Calculated properties

Se_N at the Pd(001)/GaN(0001) interface, sheet concentration of 1.42×10¹⁴ atoms/cm² by DFT-HSE06 (remark: the cell has a built-in field; a lone dopant may differ; an idealized interface; the same calculation in r2SCAN failed its lab check on Si and Ge) → electron Schottky barrier height 1.60 eV, valence-band Schottky barrier 1.59 eV
SiGe (15.625% Ge)–SiSn (3.125% Sn) heterointerface on Si(110) by HSE06 with spin–orbit coupling → electron barrier from the first layer into the second layer -0.068 eV, hole barrier from the first layer into the second layer 0.023 eV, calculated bandgap of the first layer 0.993 eV, calculated bandgap of the second layer 0.948 eV